According to GGA-PBEsol, anticotunnite dilithium sulfide (biaxially strained by -0.5% in the (100) plane) has a calculated Eg^dir of 3.963 eV.
According to HSEsol, Zn2SiO4 (zinc orthosilicate) (I-42m) has a calculated Eg^dir of 5.027 eV. Experiment gives Zn2SiO4 (willemite, R-3) a band gap of 5.4 eV.